DFT results

[r2SCAN + T-matrix and Boltzmann transport] 4H-silicon carbide, Sc_C, 4H, C(h) site, q = +1, Sc off-site in an interstitial-vacancy-like geometry, no phonon-carrier scattering, n_def = 1e20 cm⁻³, isotropic average (remark: this method missed its lab check on dopants that give free carriers; the defect's scattering is probably a little low): lattice thermal conductivity suppression (1 − κL/κL,0) at 300 K = 59 %, excess thermal resistivity at 300 K = 3.4 m K/kW